DFT results

Crystal  Space group  Theory  Volume [Å³/atom]
Al6AsN5  P31m  HSE06  11.9